With r2SCAN+rVV10, we obtain for C$_{11}$H$_{10}$N$_2$O$_4$ [P$\bar{1}$, no. 2] an elastic constant (C45) of 2.0 GPa, an elastic constant (C46) of 0.6 GPa and an elastic constant (C56) of 0.3 GPa.
Calculations on Mn$_3$VO$_8$ [Cmc2$_1$, no. 36] with r2SCAN+U yield an elastic constant (C11) of 307 GPa, an elastic constant (C12) of 91.5 GPa, an elastic constant (C13) of 92.3 GPa, an elastic constant (C22) of 297 GPa, an elastic constant (C23) of 92.7 GPa and an elastic constant (C33) of 225 GPa.
Calculations on CeMoBO$_6$ [P2$_1$/c, no. 14] with r2SCAN+U yield an elastic constant (C46) of -0.8 GPa.
With r2SCAN+rVV10, we obtain for C$_{14}$H$_{16}$CdN$_2$O$_6$ [P2$_1$/c, no. 14] an elastic constant (C46) of 0.5 GPa.